Computed values

According to r²SCAN, Ba3Ir2O7 (space group I4/mmm) has a lightness (L*) of 49, an a* value of -6, a CIELAB b* of -7 and a CIELAB chroma of 9.